CuCo$_{3}$NbTa (space group R3m), ε$_{biax}$ = -1.5% in the (0001) plane by DFT-r2SCAN => lattice parameter a 4.717 Å, lattice constant c 11.57 Å, mass density 11.48 g/cm^3, mean NN distance 2.490 Å, minimum distance from Nb to its nearest neighbors 2.763 Å, first-shell Nb bond distance (max.) 2.891 Å
Ir4As4TeSe3 (space group R3) by HISS (remark: without LO-TO splitting) => highest phonon wavenumber at q = 0 (without LO–TO splitting) 295 1/cm
Co$_{3}$PdGeSi$_{3}$ (space group R3) by N12 => mean atomic volume 11.8 Å^3/atom
HfZrB4 (space group Pmma), 2 + 2 superlattice by DFT-r2SCAN => formation energy -1.07 eV/atom
ZnCuPtBa (space group R3m) by TM => mean atomic volume 22.5 Å^3/atom
B2Al4P5As (space group P3m1), -0.75% biaxial strain in the (0001) plane by DFT-PBEsol (remark: without LO-TO splitting) => highest phonon wavenumber at q = 0 (without LO–TO splitting) 706 1/cm
Ga$_{2}$STe$_{2}$ (space group Imm2) by PET-OMAD-S (machine-learned potential) => Voigt–Reuss–Hill shear modulus 17.84 GPa, polycrystalline Young's modulus (Hill) 43.22 GPa, Hill-averaged Poisson ratio 0.211, polycrystalline longitudinal elastic wave velocity v$_{l}$ 3.086 km/s, transverse acoustic velocity v$_{T}$ in polycrystalline form 1.867 km/s, Debye temperature (elastic) 203.1 K
Ti3Co (space group Immm), +1.5% shear strain between [100] and [001] by DFT-HSE06 => calculated band-gap energy 0.00 eV; vs experimental value: unstrained Ti3Co (phase not stated): band gap = 0 eV (a metal, no gap)